First-principles data

YHf2 (10-11) (P6/mmm) was studied in r²SCAN (remark: on (10−11), next to Hf and Y), where its r2SCAN dissociative adsorption energy of CH4 (adjacent fragments) equals -1.46 eV.